First-principles data

| compound | space group | method | remark | density of states N(E) averaged over approximately E_F ± 0.4 eV [states/eV per atom] |
|---|---|---|---|---|
| Re3MoO12 | No. 123 | RPBE | doubtful | 0.206 |
| WNbAlN3 | P-6 | DFT-PBE | - | 0.266 |